DFT results

Q: What does hybrid DFT (HSE06) give for ordered Hg0.5Zn0.5S(010) surface in Cm (film 3.9 angstroms in thickness)?
A: The mean nearest-neighbour distance is 2.315 Å, the z_max − z_min of the slab's atomic positions is 2.537 Å and the shortest interatomic distance d_min is 2.258 Å.

Task: estimate the PET-OMat-S (machine-learned potential) result for Cr2O8ScY(100) surface in I-4m2 (film 3.5 angstroms in thickness).
Answer: γ_surf 0.54 J/m2

Task: estimate the hybrid DFT (HSE06) result for a neutral Pt-on-Ba antisite in Ba2CaPt7B2 in C2/m (36-atom cell, from the pure elements) (remark: doubtful: it includes the strain energy of another functional's geometry).
Answer: energy of formation 2.86 eV

Q: What does SevenNet-l3i5 (machine-learned potential) give for Ag2CaF8Sr in I422?
A: The GH is 24.07 GPa, the Young's modulus (Voigt–Reuss–Hill average) is 63.87 GPa, the highest Gamma-point phonon wavenumber of the calculated cell is 386.9 cm-1, the energy relative to the composition-weighted average of CaAgF4 and SrAgF4 in their I4/mcm forms is 2.150 meV atom⁻¹, the polycrystalline Poisson's ratio ν (Hill average) is 0.327 and the longitudinal sound speed in the polycrystalline material is 4.555 km/s.

Task: estimate the DFT (r2SCAN) result for Zn6Te5S in P31m.
Answer: conduction-band effective mass 0.15 m_0

Q: What does DFT (r2SCAN) give for Cr3P3TaTi2 in Amm2?
A: The vt (polycrystal) is 4.381 km/s and the Debye characteristic temperature from elastic data is 618.5 K.

Task: estimate the r2SCAN+SOC result for a neutral H interstitial in YPdAl5 in P4/mmm (28-atom cell, from the pure elements).
Answer: energy of formation 0.19 eV

Task: estimate the DFT (r2SCAN) result for F substituting for O in Sr2TiOsO6 in Fm-3m (1 in 18).
Answer: density of states N(E) averaged over approximately EF ± 0.4 eV 0.435 states/eV per atom